Computed values

Formula, System, Theory, Remark, Result
"dimerized Si(100) (2×1) with a monolayer of Cl, one on each dimer atom", "C atom (in C4H8O; bonded to 3 H and C) of reacted butanal (inserted into a surface Si-Si bond), surface coverage 0.85 nm⁻²", r2SCAN+rVV10, other products may be lower, bond length d(C-H) 1.09 Å; bonded C–C distance 1.52 Å; height h above the top non-H atom of the adsorbate-free slab 3.2 Å
a-SiO2 (4.1 OH/nm²), "C atom (in a molecule with no bond to the surface; bonded to H, O and C) of intact adsorbed benzaldehyde, surface coverage 0.69 nm⁻²", r2SCAN+rVV10, "one small patch, and a learned potential made the glass; the surface is metastable, as it has a lower form; at best metastable, as a reacted form is lower", bond length d(C-H) 1.10 Å; bond length d(C-O) 1.23 Å; bonded C–C distance 1.44 Å; height h above the top non-H atom of the adsorbate-free slab -0.5 Å
amorphous HfO2 with 6.7 OH per nm², "C atom (in C3H9Si; bonded to 3 H and Si; one of 3 alike) of the adsorbed product of the step O-H* + SiMe3(NMe2) → O-SiMe3* + HNMe2, coverage 0.84 per nm²", r2SCAN+rVV10, "one small patch, and a learned potential made the glass; the product may have lower forms", bond length d(C-H) 1.09 Å; bond length d(C-Si) 1.88 Å; height h above the top non-H atom of the adsorbate-free slab 0.1 Å
bare W(110), "C atom (in C2H6N; bonded to 3 H and N; one of 2 alike) of the adsorbed product of the step Hf(NMe2)4 → Hf(NMe2)3* + NMe2*, coverage 0.88 per nm²", r2SCAN+rVV10, the product may have lower forms, bond length d(C-H) 1.10 Å; bond length d(C-N) 1.47 Å; height h above the top non-H atom of the adsorbate-free slab 2.8 Å